First-principles data

| compound | system | theory | remark | result |
|---|---|---|---|---|
| bare RuAl(110) | surface Ru atom (bonded to H, 6 Al and 4 Ru; level with the adsorbate-free surface's top heavy atom; one of 2 alike) beside reacted HF (split into F (on Al and Ru) and H (on Ru)), coverage 1.00 per nm² | r2SCAN+rVV10 | other products may be lower | bond length Ru-H 1.81 Å; shortest bond length Ru-Al 2.54 Å; longest bond length Ru-Al 2.62 Å; shortest bond length Ru-Ru 2.89 Å; longest bond length Ru-Ru 3.08 Å |
| clean Ru(0001) surface | surface Ru atom (bonded to H and 9 Ru, and to S of the adsorbate; 0.1 Å above the adsorbate-free surface's top heavy atom; one of 2 alike) beside reacted H2S (split into S (on Ru) and 2 × H (on Ru)), coverage 0.99 per nm² | r2SCAN+rVV10 | other products may be lower | bond length Ru-H 1.84 Å; shortest bond length Ru-Ru 2.62 Å; longest bond length Ru-Ru 2.79 Å; bond length Ru-S (to the adsorbate) 2.31 Å |